Relaxed structures from a DFT study of interstitial Be at the 30° Shockley partial in Si (Fd-3m)

They can include metastable forms and reference structures, such as a clean host or a free molecule. Learned potentials proposed many of the starting structures, and made any amorphous part.

The defect in the dipole's cell (BeSi576, charge +2), relaxed in r2SCAN:
577
Lattice="20.5541 -18.8822 0.9265 19.5229 18.8822 -0.7957 0 0 15.3992" pbc="T T T"
Si 11.997 9.024 -0.314
Si 27.567 9.826 -0.263
Si 16.5 5.887 -0.151
Si 25.379 6.673 -0.175
Si 25.362 9.022 -0.184
Si 14.238 9.801 -0.199
Si 14.273 12.167 -0.169
Si 16.548 3.531 -0.086
Si 23.22 3.534 -0.073
Si 23.17 5.886 -0.126
Si 18.725 6.666 -0.123
Si 18.709 9.022 -0.137
Si 20.932 9.806 -0.134
Si 20.943 12.162 -0.104
Si 16.511 12.948 -0.112
Si 23.161 12.949 -0.13
Si 23.194 15.305 -0.064
Si 21.014 2.742 -0.048
Si 16.573 15.306 -0.03
Si 18.811 16.107 -0.013
Si 12.378 -0.412 0.141
Si 18.911 -0.398 0.08
Si 14.55 0.388 0.068
Si 21.116 0.388 0.058
Si 12.422 -2.779 0.267
Si 25.756 -2.739 0.258
Si 28.089 -6.662 0.407
Si 10.289 -6.035 0.437
Si 10.284 -3.726 0.438
Si 30.328 -5.858 0.516
Si 30.358 -3.469 0.481
Si 8.049 -6.725 0.557
Si 5.878 -2.773 0.672
Si 32.615 -2.715 0.849
Si 5.951 -0.392 0.85
Si 3.786 0.41 0.942
Si 39.551 -0.407 1.067
Si 37.36 0.401 1.123
Si 4.064 2.764 1.165
Si 6.332 3.529 1.245
Si 32.82 -0.376 1.305
Si 6.376 5.894 1.32
Si 33.116 3.617 1.444
Si 33.137 5.955 1.486
Si 8.626 6.645 1.519
Si 28.698 6.72 1.611
Si 28.69 9.059 1.631
Si 10.878 9.831 1.582
Si 9.184 -0.625 1.718
Si 10.948 2.692 1.681
Si 30.912 2.877 1.662
Si 13.136 5.877 1.682
Si 26.503 5.9 1.736
Si 15.362 9.024 1.74
Si 13.172 3.514 1.762
Si 26.54 3.546 1.793
Si 19.841 5.881 1.811
Si 15.367 6.663 1.76
Si 22.057 6.666 1.8
Si 22.038 9.018 1.788
Si 17.593 9.806 1.785
Si 24.254 9.8 1.751
Si 24.256 12.149 1.776
Si 17.615 12.165 1.816
Si 19.842 12.952 1.831
Si 24.474 0.397 1.94
Si 17.677 2.744 1.862
Si 24.342 2.749 1.851
Si 19.893 3.527 1.867
Si 19.893 15.308 1.905
Si 22.117 16.107 1.886
Si 15.595 -0.4 2.042
Si 22.269 -0.4 1.973
Si 28.842 -0.381 1.958
Si 11.245 0.366 2.038
Si 17.8 0.392 2.002
Si 17.968 -16.113 2.101
Si 20.193 -15.318 2.081
Si 20.177 -3.536 2.11
Si 15.725 -2.754 2.128
Si 22.395 -2.751 2.115
Si 20.242 -12.961 2.153
Si 15.826 -12.153 2.209
Si 22.472 -12.178 2.169
Si 15.825 -9.805 2.232
Si 22.487 -9.819 2.198
Si 18.041 -9.024 2.194
Si 24.719 -9.042 2.245
Si 18.016 -6.672 2.18
Si 24.707 -6.68 2.222
Si 13.572 -5.905 2.244
Si 20.234 -5.89 2.169
Si 13.527 -3.552 2.193
Si 26.901 -3.532 2.218
Si 26.938 -5.894 2.302
Si 9.169 -2.885 2.33
Si 29.121 -2.707 2.306
Si 30.894 0.62 2.276
Si 29.201 -9.854 2.403
Si 11.389 -9.063 2.351
Si 11.377 -6.725 2.372
Si 31.46 -6.67 2.475
Si 6.943 -5.956 2.501
Si 6.961 -3.618 2.548
Si 33.707 -5.912 2.666
Si 7.254 0.364 2.699
Si 33.76 -3.549 2.751
Si 36.023 -2.773 2.822
Si 2.716 -0.406 2.86
Si 0.526 0.401 2.912
Si 36.296 -0.42 3.042
Si 34.135 0.387 3.142
Si 7.476 2.705 3.153
Si 34.205 2.768 3.314
Si 32.029 6.722 3.428
Si 9.746 3.431 3.537
Si 29.789 3.724 3.546
Si 9.752 5.822 3.478
Si 29.789 6.031 3.546
Si 11.996 9.023 3.535
Si 11.988 6.644 3.579
Si 27.582 9.811 3.585
Si 14.315 2.736 3.729
Si 27.653 2.773 3.713
Si 16.494 5.883 3.702
Si 23.18 5.885 3.722
Si 18.72 6.664 3.728
Si 25.39 6.677 3.669
Si 18.709 9.021 3.712
Si 25.369 9.026 3.664
Si 14.234 9.807 3.651
Si 20.932 9.807 3.716
Si 14.261 12.175 3.676
Si 20.949 12.164 3.745
Si 16.501 12.95 3.742
Si 23.17 12.951 3.718
Si 27.689 0.406 3.84
Si 21.022 2.743 3.799
Si 16.541 3.525 3.768
Si 23.228 3.532 3.774
Si 16.556 15.309 3.82
Si 23.216 15.308 3.783
Si 18.794 16.106 3.842
Si 18.953 -0.396 3.917
Si 25.52 -0.399 3.909
Si 14.437 0.386 3.949
Si 21.157 0.391 3.895
Si 21.277 -16.115 3.999
Si 16.887 -15.31 4.049
Si 23.519 -15.322 4.023
Si 19.056 -2.749 4.025
Si 12.225 -0.429 4.048
Si 16.921 -12.954 4.115
Si 23.576 -12.963 4.097
Si 19.14 -12.17 4.087
Si 19.146 -9.814 4.116
Si 21.37 -9.033 4.119
Si 21.349 -6.678 4.103
Si 16.905 -5.891 4.106
Si 23.574 -5.899 4.13
Si 16.848 -3.539 4.052
Si 23.521 -3.544 4.062
Si 12.415 -2.775 4.124
Si 25.738 -2.745 4.1
Si 25.818 -12.19 4.162
Si 12.511 -9.829 4.247
Si 25.843 -9.822 4.183
Si 14.716 -9.026 4.167
Si 14.695 -6.678 4.157
Si 28.083 -9.045 4.3
Si 28.092 -6.665 4.251
Si 10.246 -5.915 4.295
Si 10.225 -3.554 4.301
Si 30.35 -3.46 4.286
Si 8.047 -6.724 4.408
Si 30.33 -5.847 4.351
Si 5.919 -2.793 4.516
Si 6.13 -0.43 4.638
Si 32.63 -2.735 4.659
Si 3.922 0.391 4.747
Si 30.937 0.615 4.728
Si 32.986 -0.406 5.03
Si 39.499 -0.409 4.959
Si 37.309 0.399 5.022
Si 4.082 2.755 5.005
Si 6.346 3.518 5.079
Si 6.384 5.886 5.161
Si 33.135 3.619 5.255
Si 33.144 5.956 5.326
Si 30.936 2.869 5.371
Si 8.63 6.642 5.364
Si 10.874 9.835 5.429
Si 10.92 2.68 5.546
Si 13.126 5.868 5.535
Si 28.694 6.728 5.505
Si 28.69 9.064 5.506
Si 13.156 3.5 5.618
Si 26.534 3.554 5.632
Si 26.498 5.905 5.592
Si 15.36 6.659 5.611
Si 22.06 6.665 5.645
Si 15.358 9.022 5.587
Si 22.039 9.017 5.636
Si 17.592 9.802 5.634
Si 24.253 9.798 5.6
Si 24.252 12.146 5.631
Si 28.986 -0.357 5.685
Si 17.682 2.744 5.708
Si 24.339 2.749 5.706
Si 19.896 3.528 5.713
Si 19.844 5.882 5.657
Si 17.617 12.161 5.66
Si 19.845 12.951 5.678
Si 19.897 15.308 5.747
Si 22.124 16.107 5.727
Si 15.631 -0.401 5.846
Si 17.827 0.393 5.823
Si 24.434 0.396 5.825
Si 20.186 -15.317 5.938
Si 22.241 -0.402 5.852
Si 17.959 -16.114 5.958
Si 20.238 -12.96 6.006
Si 22.467 -12.174 6.022
Si 22.486 -9.815 6.048
Si 18.041 -9.024 6.045
Si 18.014 -6.672 6.034
Si 20.231 -5.891 6.022
Si 13.534 -3.555 6.042
Si 20.171 -3.537 5.964
Si 15.731 -2.754 5.97
Si 22.386 -2.753 5.966
Si 11.088 0.348 5.988
Si 15.83 -12.151 6.052
Si 15.826 -9.803 6.082
Si 24.72 -9.036 6.095
Si 24.712 -6.674 6.069
Si 13.578 -5.908 6.087
Si 26.945 -5.883 6.142
Si 26.911 -3.516 6.055
Si 29.143 -2.689 6.12
Si 11.39 -9.066 6.177
Si 11.381 -6.729 6.175
Si 29.201 -9.858 6.25
Si 31.45 -6.665 6.314
Si 9.144 -2.875 6.307
Si 6.938 -5.96 6.356
Si 6.944 -3.623 6.427
Si 33.694 -5.907 6.517
Si 33.741 -3.541 6.592
Si 35.999 -2.768 6.676
Si 2.777 -0.405 6.661
Si 0.584 0.399 6.726
Si 7.089 0.393 6.653
Si 36.165 -0.405 6.93
Si 9.14 -0.622 6.962
Si 33.966 0.427 7.028
Si 7.447 2.724 7.023
Si 34.165 2.787 7.163
Si 9.745 5.829 7.332
Si 32.033 6.718 7.273
Si 9.731 3.44 7.394
Si 29.841 3.56 7.361
Si 29.831 5.918 7.384
Si 11.983 6.647 7.431
Si 11.994 9.028 7.381
Si 27.568 9.825 7.437
Si 27.654 2.776 7.548
Si 16.5 5.887 7.549
Si 25.379 6.674 7.521
Si 25.363 9.022 7.516
Si 14.234 9.806 7.5
Si 14.266 12.175 7.515
Si 27.83 0.431 7.605
Si 14.329 2.735 7.575
Si 16.549 3.531 7.614
Si 23.22 3.534 7.622
Si 23.17 5.886 7.573
Si 18.725 6.666 7.576
Si 18.709 9.022 7.562
Si 20.932 9.806 7.566
Si 20.943 12.162 7.596
Si 16.507 12.949 7.585
Si 23.161 12.948 7.57
Si 23.195 15.305 7.636
Si 25.624 -0.394 7.721
Si 21.014 2.741 7.651
Si 16.562 15.307 7.656
Si 18.804 16.106 7.687
Si 21.29 -16.115 7.843
Si 12.378 -0.412 7.841
Si 18.912 -0.398 7.78
Si 14.55 0.388 7.767
Si 21.115 0.388 7.757
Si 16.868 -15.314 7.901
Si 23.531 -15.324 7.865
Si 23.581 -12.965 7.941
Si 19.135 -12.172 7.939
Si 16.839 -3.537 7.905
Si 23.522 -3.538 7.908
Si 19.047 -2.75 7.877
Si 25.745 -2.743 7.934
Si 16.913 -12.957 7.965
Si 25.824 -12.196 8.006
Si 19.147 -9.815 7.966
Si 25.843 -9.827 8.029
Si 14.711 -9.032 8.017
Si 21.371 -9.033 7.97
Si 14.684 -6.682 8.01
Si 21.353 -6.676 7.952
Si 16.894 -5.891 7.958
Si 23.579 -5.895 7.977
Si 12.423 -2.779 7.967
Si 12.497 -9.817 8.098
Si 28.082 -9.046 8.146
Si 28.085 -6.666 8.096
Si 10.29 -6.035 8.137
Si 10.284 -3.726 8.138
Si 30.325 -3.458 8.117
Si 30.319 -5.847 8.196
Si 8.05 -6.725 8.257
Si 5.878 -2.774 8.372
Si 32.587 -2.723 8.499
Si 5.952 -0.393 8.551
Si 3.787 0.41 8.644
Si 39.55 -0.408 8.773
Si 37.358 0.399 8.82
Si 32.822 -0.388 8.944
Si 4.065 2.764 8.865
Si 6.333 3.529 8.945
Si 6.377 5.895 9.02
Si 33.122 3.609 9.129
Si 33.139 5.951 9.182
Si 8.626 6.645 9.219
Si 30.906 2.905 9.331
Si 28.699 6.719 9.307
Si 28.69 9.059 9.334
Si 10.875 9.832 9.282
Si 9.185 -0.625 9.418
Si 10.949 2.693 9.381
Si 13.136 5.877 9.38
Si 26.502 5.905 9.435
Si 15.361 9.027 9.437
Si 24.341 2.751 9.547
Si 13.172 3.514 9.462
Si 26.537 3.552 9.475
Si 19.841 5.881 9.51
Si 15.367 6.665 9.458
Si 22.058 6.665 9.499
Si 22.039 9.018 9.488
Si 17.593 9.806 9.484
Si 24.254 9.8 9.45
Si 24.256 12.148 9.476
Si 17.613 12.166 9.512
Si 19.841 12.952 9.53
Si 28.819 -0.372 9.606
Si 24.471 0.399 9.627
Si 17.677 2.743 9.562
Si 19.893 3.527 9.565
Si 19.89 15.308 9.602
Si 22.115 16.107 9.585
Si 15.595 -0.401 9.742
Si 22.267 -0.4 9.674
Si 11.245 0.367 9.738
Si 17.8 0.391 9.702
Si 17.965 -16.115 9.797
Si 20.192 -15.319 9.782
Si 20.174 -3.536 9.811
Si 15.725 -2.754 9.828
Si 22.391 -2.751 9.812
Si 30.886 0.625 9.85
Si 20.241 -12.962 9.853
Si 15.827 -12.156 9.906
Si 22.471 -12.179 9.869
Si 15.824 -9.806 9.931
Si 22.486 -9.819 9.897
Si 18.04 -9.026 9.894
Si 24.719 -9.042 9.943
Si 18.015 -6.673 9.88
Si 24.704 -6.681 9.919
Si 13.572 -5.906 9.944
Si 20.233 -5.89 9.869
Si 13.527 -3.552 9.893
Si 26.877 -3.534 9.901
Si 29.093 -2.698 9.943
Si 11.39 -9.065 10.05
Si 26.937 -5.894 9.991
Si 9.17 -2.885 10.029
Si 29.2 -9.854 10.1
Si 11.377 -6.726 10.073
Si 31.458 -6.663 10.15
Si 6.944 -5.956 10.201
Si 6.962 -3.618 10.248
Si 33.705 -5.917 10.363
Si 33.75 -3.547 10.389
Si 7.256 0.365 10.399
Si 36.019 -2.775 10.518
Si 2.717 -0.407 10.562
Si 0.527 0.401 10.615
Si 36.283 -0.42 10.741
Si 34.103 0.368 10.806
Si 7.477 2.706 10.852
Si 34.193 2.757 11.013
Si 32.031 6.718 11.124
Si 9.747 3.431 11.237
Si 29.784 3.723 11.229
Si 9.753 5.823 11.178
Si 29.79 6.036 11.246
Si 11.998 9.024 11.232
Si 11.989 6.643 11.278
Si 14.235 9.808 11.35
Si 27.582 9.811 11.286
Si 14.316 2.735 11.428
Si 27.642 2.791 11.407
Si 16.494 5.882 11.4
Si 23.179 5.885 11.421
Si 18.72 6.664 11.427
Si 25.389 6.677 11.37
Si 18.709 9.021 11.411
Si 25.368 9.027 11.365
Si 20.932 9.807 11.415
Si 14.264 12.177 11.375
Si 20.948 12.164 11.443
Si 16.504 12.949 11.441
Si 23.17 12.951 11.417
Si 27.683 0.422 11.491
Si 21.021 2.743 11.499
Si 16.541 3.525 11.466
Si 23.228 3.532 11.471
Si 16.553 15.308 11.518
Si 23.217 15.308 11.481
Si 18.791 16.106 11.539
Si 18.953 -0.396 11.618
Si 25.513 -0.388 11.604
Si 14.437 0.385 11.649
Si 21.157 0.391 11.596
Si 21.278 -16.114 11.699
Si 16.883 -15.32 11.748
Si 23.521 -15.32 11.724
Si 19.054 -2.75 11.726
Si 12.225 -0.429 11.748
Si 16.915 -12.96 11.813
Si 23.578 -12.959 11.797
Si 19.138 -12.175 11.787
Si 19.144 -9.817 11.816
Si 21.37 -9.034 11.819
Si 21.348 -6.677 11.803
Si 16.903 -5.892 11.806
Si 23.575 -5.898 11.829
Si 16.847 -3.54 11.753
Si 23.513 -3.542 11.762
Si 12.415 -2.775 11.824
Si 25.731 -2.733 11.783
Si 25.821 -12.185 11.862
Si 12.511 -9.831 11.947
Si 25.845 -9.816 11.882
Si 14.716 -9.029 11.866
Si 14.693 -6.679 11.857
Si 28.088 -6.656 11.947
Si 30.3 -3.487 11.93
Si 28.09 -9.042 12
Si 10.246 -5.915 11.994
Si 10.225 -3.554 12.001
Si 8.047 -6.724 12.108
Si 30.35 -5.89 12.062
Si 5.919 -2.792 12.214
Si 6.132 -0.43 12.337
Si 30.926 0.686 12.285
Si 32.712 -2.788 12.378
Si 3.924 0.392 12.446
Si 39.49 -0.408 12.657
Si 37.296 0.402 12.723
Si 4.084 2.756 12.704
Si 32.992 -0.382 12.764
Si 6.347 3.519 12.778
Be 30.885 -1.466 12.885
Si 6.386 5.888 12.861
Si 33.137 3.605 12.961
Si 33.135 5.951 13.028
Si 30.916 2.908 13.088
Si 8.632 6.642 13.064
Si 10.879 9.828 13.13
Si 10.921 2.679 13.246
Si 13.127 5.866 13.234
Si 28.694 6.724 13.208
Si 28.688 9.062 13.206
Si 13.157 3.498 13.316
Si 26.532 3.552 13.337
Si 26.496 5.905 13.294
Si 15.361 6.657 13.309
Si 22.059 6.665 13.345
Si 15.36 9.021 13.286
Si 22.038 9.017 13.336
Si 17.592 9.802 13.333
Si 24.253 9.798 13.3
Si 24.251 12.146 13.33
Si 28.929 -0.312 13.382
Si 17.681 2.745 13.408
Si 24.335 2.751 13.407
Si 19.897 3.528 13.413
Si 19.843 5.882 13.357
Si 17.618 12.161 13.361
Si 19.846 12.951 13.376
Si 19.897 15.308 13.444
Si 22.125 16.108 13.424
Si 15.63 -0.401 13.546
Si 17.826 0.392 13.523
Si 24.438 0.399 13.529
Si 20.187 -15.315 13.638
Si 22.242 -0.401 13.552
Si 17.958 -16.112 13.659
Si 20.239 -12.957 13.706
Si 22.47 -12.17 13.722
Si 22.49 -9.809 13.748
Si 18.038 -9.028 13.745
Si 18.012 -6.675 13.734
Si 20.23 -5.892 13.722
Si 13.533 -3.556 13.742
Si 20.17 -3.538 13.664
Si 26.881 -3.5 13.747
Si 15.73 -2.755 13.67
Si 22.386 -2.753 13.669
Si 11.088 0.347 13.688
Si 15.827 -12.16 13.753
Si 15.821 -9.809 13.782
Si 24.727 -9.029 13.796
Si 24.716 -6.661 13.77
Si 13.577 -5.909 13.786
Si 26.961 -5.875 13.847
Si 11.389 -9.067 13.876
Si 11.38 -6.73 13.874
Si 29.16 -2.721 13.874
Si 29.203 -9.856 13.953
Si 31.465 -6.67 14.038
Si 9.144 -2.874 14.007
Si 6.937 -5.959 14.055
Si 6.943 -3.622 14.126
Si 33.71 -5.918 14.228
Si 33.768 -3.553 14.353
Si 36.02 -2.765 14.385
Si 2.777 -0.405 14.356
Si 0.583 0.4 14.422
Si 7.09 0.394 14.352
Si 36.154 -0.401 14.633
Si 9.14 -0.622 14.662
Si 7.448 2.724 14.723
Si 33.949 0.436 14.786
Si 34.165 2.796 14.881
Si 9.746 5.828 15.032
Si 32.031 6.718 14.978
Si 9.732 3.439 15.094
Si 29.836 3.549 15.104
Si 29.831 5.914 15.087
Si 11.984 6.644 15.129
Si 14.329 2.735 15.274
Si 27.647 2.772 15.256
Si 25.624 -0.393 15.426
Si 27.841 0.426 15.37
Si 21.291 -16.115 15.542
Si 16.87 -15.313 15.603
Si 23.531 -15.323 15.563
Si 23.582 -12.963 15.64
Si 19.136 -12.171 15.639
Si 16.839 -3.538 15.604
Si 23.528 -3.537 15.607
Si 19.046 -2.75 15.578
Si 16.912 -12.955 15.667
Si 25.825 -12.194 15.706
Si 19.147 -9.815 15.666
Si 25.845 -9.825 15.731
Si 14.709 -9.033 15.717
Si 21.372 -9.031 15.67
Si 14.683 -6.682 15.709
Si 21.354 -6.674 15.651
Si 16.894 -5.892 15.658
Si 23.582 -5.893 15.68
Si 12.495 -9.817 15.797
Si 28.084 -9.045 15.848
